DFT results

When TiPd2Sn (space group I4/mmm) is calculated with r²SCAN, the bulk modulus is 161 GPa.
We ran PET-OMAD-S+D3(BJ) (machine-learned potential) on indium gallium aluminum arsenide (In₂Ga₂AlAs₅) (space group Imm2, no. 44) and found that its bulk modulus is 65 GPa.